Computed values

DFT (r2SCAN) gives the (001) surface plane of Zr$_{4}$Pt$_{13}$Au$_{3}$ (C2/m) a work function of 5.01 eV.

DFT (r2SCAN) predicts that the (001) surface plane of EuZn$_{7}$V$_{16}$O$_{48}$ (C2/m) has a work function of 5.14 eV.